First-principles data

Calculations on a gallium nitride channel with a La0.9Nb0.1O1.6 dielectric with r2SCAN with hybrid band edges (remark: a learned potential made the glass) yield a hole barrier from GaN into La0.9Nb0.1O1.6 of 0.263 eV.
Calculations on I4/mcm Hf2Ge(211) on Fm-3m MgO(100) with r2SCAN+rVV10 (remark: this method failed a lab check: work of separation) yield a work of separation W_sep of 1.06 J m⁻².
Calculations on Pnma YF3(010) on I-42d CuInTe2(110) with r2SCAN+rVV10 with HSE06 band edges yield a hole barrier from YF3 into CuInTe2 of -5.97 eV and an electron barrier from CuInTe2 into YF3 of 3.51 eV.
Calculations on Zn in the Ru matrix (T = 750 K) with DFT-r2SCAN yield a segregation free energy at grain boundaries (ΔF_seg) of -0.527 eV, an E_seg at the most stable site of -0.694 eV and a solute relaxation volume of 0.330 Å3.
Calculations on an YCuO2(11-20)/tellurium(10-10) stack with r2SCAN+rVV10 with HSE06 band edges yield a hole barrier from YCuO2 into Te of -0.70 eV and an electron barrier from Te into YCuO2 of 2.81 eV.
Calculations on Al0.8125Ga0.1875N/GaN on GaN(0001) with HSE06 + SOC yield an electron barrier from Al0.8125Ga0.1875N into GaN of -1.020 eV, a calculated bandgap of Al0.8125Ga0.1875N of 4.669 eV and a calculated bandgap of GaN of 3.223 eV.
Calculations on Pm-3m PrHg(111) on P63mc BeO(0001)A with r2SCAN+rVV10 (remark: this method failed a lab check: work of separation) yield a work of separation W_sep of 2.04 J m⁻².
Calculations on Te in place of Si at the interface of NiSi2(110) on Si(110) (1.59×10¹⁴ per cm²) with DFT-r2SCAN (remark: an idealized interface; this method failed its lab check) yield a Schottky barrier height for electrons of 0.19 eV and a Schottky barrier height for holes of 0.59 eV.
Calculations on a platinum silicide (101)/InGaSb2(100) [zincblende (110)] junction with r2SCAN+rVV10 (remark: this method failed a lab check: work of separation) yield a work of separation W_sep of 1.66 J m⁻².
With DFT-r2SCAN, we obtain for Fe3Si on amorphous ZrO2 (remark: a learned potential made the glass; this method failed a lab check: effective work function on HfO₂) an effective work function of the metal on the dielectric of 4.264 eV.
With a dielectric-dependent hybrid + SOC, we obtain for a Ba0.5Ca0.5Hf0.25Sn0.75O3/calcium hafnate heterostructure, strained to KTaO3 (001) a hole barrier from Ba0.5Ca0.5Hf0.25Sn0.75O3 into CaHfO3 of -0.383 eV, a calculated bandgap of Ba0.5Ca0.5Hf0.25Sn0.75O3 of 5.260 eV and a calculated bandgap of CaHfO3 of 6.695 eV.
Calculations on amorphous Ga0.9Be0.1O1.05N0.26 on GaN with DFT-r2SCAN (remark: a learned potential made the glass) yield a density of the dielectric of 4.863 g/cm³ and a relative permittivity of the insulating film at optical frequencies of 3.739.